We ran r²SCAN+rVV10 on the (0001) surface of PbSn3O8 in P-3m1 and found that its depth of the valence band maximum below the vacuum level in semilocal DFT is 8.41 eV and its CBM depth below vacuum (semi-local functional) is 6.65 eV.
When the (10-12) surface of Ac2MgSiN4 in P3121 is calculated with r²SCAN+rVV10, the depth of the valence band maximum below the vacuum level in semilocal DFT is 3.54 eV and the CBM depth below vacuum (semi-local functional) is 1.15 eV.
When the (0001) surface of PbAlSbO6 in P312 is calculated with r²SCAN+rVV10, the depth of the valence band maximum below the vacuum level in semilocal DFT is 8.47 eV and the CBM depth below vacuum (semi-local functional) is 6.35 eV.
We ran r²SCAN+rVV10 on the (01-12) surface of delafossite LaCuO2 in R-3m (against: GaAs) and found that its depth of the valence band maximum below the vacuum level in semilocal DFT is 4.47 eV and its CBM depth below vacuum (semi-local functional) is 1.74 eV.
We ran r²SCAN+rVV10 on the NaTlAs₄O₁₂ (011) surface in C2/m, monoclinic (remark: about 0.7 eV less on a face of like energy) and found that its depth of the valence band maximum below the vacuum level in semilocal DFT is 8.73 eV and its CBM depth below vacuum (semi-local functional) is 6.69 eV.
We ran r2SCAN on the KLiO (100) surface in Cmce, orthorhombic and found that its depth of the valence band maximum below the vacuum level in semilocal DFT is 1.74 eV and its CBM depth below vacuum (semi-local functional) is -1.39 eV.
When the corundum-type Mg₄Ta₂O₉ (0001) surface is calculated with r2SCAN (remark: about 1.7 eV more on a face of like energy), the depth of the valence band maximum below the vacuum level in semilocal DFT is 5.74 eV and the CBM depth below vacuum (semi-local functional) is 0.90 eV.
When the Be₃CrO₆ (001) surface in P4̄2₁m, tetragonal is calculated with r²SCAN+rVV10, the depth of the valence band maximum below the vacuum level in semilocal DFT is 9.33 eV and the CBM depth below vacuum (semi-local functional) is 6.48 eV.
When the Rb₂ScInO₄ (101̄2) surface in P3̄m1, trigonal is calculated with r2SCAN (remark: about 0.8 eV less on a face of like energy), the depth of the valence band maximum below the vacuum level in semilocal DFT is 4.76 eV and the CBM depth below vacuum (semi-local functional) is 1.43 eV.
We ran r²SCAN+rVV10 on the MgNiO₃ (0001) surface in R3̄, rhombohedral (atoms: relaxed in HSE06) and found that its depth of the valence band maximum below the vacuum level in semilocal DFT is 8.17 eV and its CBM depth below vacuum (semi-local functional) is 6.54 eV.
We ran r²SCAN+rVV10 on the LiAl₂SbTe₂ (100) surface in I4̄m2, tetragonal and found that its depth of the valence band maximum below the vacuum level in semilocal DFT is 5.36 eV and its CBM depth below vacuum (semi-local functional) is 3.73 eV.
When the BaZn(PO₄)F (102̄) surface in P2₁/c, monoclinic is calculated with r2SCAN, the depth of the valence band maximum below the vacuum level in semilocal DFT is 6.76 eV and the CBM depth below vacuum (semi-local functional) is 1.90 eV.